Simulation summary

[r2SCAN+rVV10//rev-vdW-DF2] the reaction CH3CH(CH3)OH* → CH3C(CH3)OH* + H* on Ru(0001) precovered with 1.9 (Cp) per nm², 1.59 nm² cell (remark: the same calculation in rev-vdW-DF2 missed its lab check on clean surfaces' barriers; the clean surface's cell may differ in width): transition-state energy relative to that on the clean surface, both referenced to the gas phase = 0.41 eV
[optB88-vdW//rev-vdW-DF2] the reaction IrCp(CO)2* → Ir(CO)2* + (Cp)* on Ir(211) precovered with 5.5 H per nm², 1.82 nm² cell (remark: the same calculation in rev-vdW-DF2 missed its lab check on clean surfaces' barriers; the saddle is mainly another motion than the bond's breaking; the clean surface's value is doubtful): transition-state energy relative to that on the clean surface, both referenced to the gas phase = 1.49 eV
[optB88-vdW//rev-vdW-DF2] reaction Rh(CH2CHCHCH2)(Cp)* → Rh(Cp)* + CH2CHCHCH2* on Rh(111) precovered with 5.7 NH per nm², slab cell with a surface area of 1.57 nm² (remark: the same calculation in rev-vdW-DF2 missed its lab check on clean surfaces' barriers; the barrier may be too high, as the path starts above the reactants' lowest state; the saddle has no imaginary mode on a rigid slab; DFT didn't follow the whole path; the clean surface's value is doubtful): transition-state energy relative to that on the clean surface, both referenced to the gas phase = 2.04 eV
[rev-vdW-DF2] the reaction H2O2* → OOH* + H* on Mo(110) precovered with 2.9 (CH3)3CN per nm², 1.75 nm² cell (remark: this method missed its lab check on clean surfaces' barriers; only an estimate, as no saddle converged; a reactant or product has no intact minimum; the clean surface's cell may differ in width; the clean surface's value is doubtful): transition-state energy relative to that on the clean surface, both referenced to the gas phase = -0.21 eV